Computed values

Experimentally, Fe (Fm-3m) has an ordered moment of 0.7 μB (γ (fcc), for Fe, approximate, metastable γ-Fe at low temperature), a Young's modulus of 120 GPa (austenite (fcc), 1185 K, dynamic technique) and a C11 of 154 GPa (fcc, 1428 K). Experimentally, Fe (Im-3m) has a shear modulus of 81.4 GPa (293 K). According to DFT-PBE, austenite (elemental iron) (remark: not the ground state) has a mean magnitude of the group velocity on the Fermi surface of 3.673 10⁵ m/s, a spin polarization ratio near the Fermi energy of 16.06 %, a largest atomic spin magnetic moment of 1.072 Bohr magnetons, a Voigt–Reuss–Hill shear modulus of 141.4 GPa, an aggregate Young's modulus Y (VRH) of 347.0 GPa and a C11 of 338.3 GPa. At the rigid-ion Morse (force field) level, MgZn2O3 (Imm2) ((001)-plane biaxial strain: -0.8%) shows an E_strained − E_unstrained of 0.343 meV per atom and an avg. in-plane stress (+ = tension) of -0.608 GPa.